compound & space group & system & functional & remark & result & expt. \\
\hline
monoclinic C$_4$H$_{12}$Br$_4$CuN$_2$ & C2/c & at 9 GPa & PBEsol+DMFT & - & long-time d-shell moment in the paramagnet (maximum over sites) 0.080 Bohr magnetons; largest instantaneous d-shell magnetic moment 0.356 Bohr magnetons; quasi-particle mass in units of the bare band mass 1.028 & - \\
orthorhombic HfZr$_2$Rh$_3$ & Immm & -0.5% biaxial strain in the (001) plane & DFT (PBEsol) & - & mean atomic volume 17 Å³ per atom & - \\
trigonal VMo$_2$TaSe$_8$ & P3m1 & +1.5% uniaxial strain along [11-20], other dimensions held & mBEEF & - & magnetization M 0.1 μB per atom & - \\
orthorhombic BaZn$_2$O$_3$ & Immm & - & SevenNet-0 (machine-learned potential) & - & formation energy -1.8 eV/atom & - \\
Cd2SnPbP3As & P1 & - & MACE-MPA-0 (machine-learned potential) & - & bulk modulus K 51 GPa & - \\
cubic MgBr$_2$ & Fm$\bar{3}$m & - & DD-r2SCANH & - & theoretical energy gap 4.0 eV & MgBr2 (P-3m1): band gap = 8.2 eV \\
monoclinic RhAg$_2$Cu$_2$Al$_5$ & Cm & - & PET-OMat-S (machine-learned potential) & - & mean atomic volume 16 Å³ per atom & - \\
Rb3FeO4 & I4/mmm & - & DFT (PBEsol) & - & formation energy -1.2 eV/atom & - \\
monoclinic Ca$_2$Si$_3$O$_8$ & C2/m & +1% biaxial strain in the (001) plane & PET-OMat-S (machine-learned potential) & - & energy difference ΔE with respect to the unstrained lattice 1.363 meV atom⁻¹; average in-plane stress (σ$_{xx}$ + σ$_{yy}$)/2 (tensile > 0) 2.016 GPa & - \\
trigonal CaBeNH & P3m1 & - & DFT (PBEsol) & - & hole effective mass m$_h$* harmonically averaged over directions 0.419 m0; Hill-averaged shear modulus G$_H$ 55.91 GPa; Young's modulus (Voigt–Reuss–Hill average) 138.2 GPa; single-crystal elastic constant C11 191.8 GPa; single-crystal elastic constant C12 89.56 GPa & - \\
tetragonal NpPd$_2$Si$_2$ & I4/mmm & - & DFT (PBEsol) & not the ground state & mean atomic volume 17 Å³ per atom & - \\
rhombohedral Ca$_4$As$_2$HBr & R$\bar{3}$m & - & DFT (PBEsol) & without LO-TO splitting & ω$_{max}$(Γ) 665 cm^-1 & - \\